Simulation summary

| formula | space group | case | functional | remark | result |
|---|---|---|---|---|---|
| cobalt(III) chloride | #12 | - | HSE06 | - | theoretical E_g (direct) 3.451 eV |
| CoPdNi2 | #119 | - | HSE06 | - | theoretical band gap E_g 0.00 eV |
| Au2Ag7 | #189 | (10-10)-oriented surface, 6.9-Å-thick slab | EAM (force field) | - | surface formation energy 1.01 J m-2 |
| InAl5 | #123 | (1 1 0)-oriented surface, 4.2-Å-thick slab | r²SCAN+rVV10 | doubtful | density of electronic states g(E) within roughly 0.2 eV on either side of the Fermi level 0.552 states/eV per atom |
| sodium bifluoride | #58 | (0 0 1)-oriented surface, 10.3-Å-thick slab | HSE06 | - | theoretical E_g (direct) 8.669 eV |
| NiAu | - | thin (001)-oriented layer, t ≈ 14 Å, outermost Au atoms replaced with Cu | HSE06 | - | theoretical band gap E_g 0.00 eV |
| CuInCrS4 | #74 | neutral Cr self-interstitial (Cr_i), 28-atom supercell | HSE06 | - | density of electronic states g(E) within roughly 0.4 eV on either side of the Fermi level 0.163 states/eV per atom; spin polarization near the Fermi level 60.61 %; net spin magnetization integrated over the cell 14 μB; largest atomic spin magnetic moment 2.902 μB |
| MnAu8Cu2 | #12 | - | HSE06 | - | net magnetization 0.41 Bohr magnetons per atom |
| Pd2PtSn2 | #36 | (1 0 0)-oriented surface, 6.5-Å-thick slab | HSE06 | doubtful | density of electronic states g(E) within roughly 0.2 eV on either side of the Fermi level 0.279 states/eV per atom |
| TaNb4Se2S2 | #12 | substitutional Br impurity at the S site (Br_S), 1 of 6 replaced | PBEsol | - | density of electronic states g(E) within roughly 0.4 eV on either side of the Fermi level 0.529 states/eV per atom |
| V2TiMoO8 | #71 | (0 1 0)-oriented surface, 9.8-Å-thick slab | r²SCAN | - | surface formation energy 0.77 J m-2 |
| AlP3 | R-3m | (11-20) surface, 10.6 Å film | PET-OMAD-S (machine-learned potential) | - | surface formation energy 0.79 J m-2 |
| YPSe4 | - | nanosheet | HSE06 | - | E_vac − E_CBM 4.25 eV |
| W2Rh9Ga | P4/mmm | - | HSE06 | - | density of electronic states g(E) within roughly 0.4 eV on either side of the Fermi level 0.410 states/eV per atom |
| AgAlS2 | Pna21 | (010) surface, 11.8 Å film | mBEEF | - | valence band maximum below the vacuum level 6.47 eV |
| Pt5Cu | #123 | (1 1 0)-oriented surface, 3.9-Å-thick slab | LDA | doubtful: it includes the strain energy of another functional's geometry | surface formation energy 2.45 J m-2 |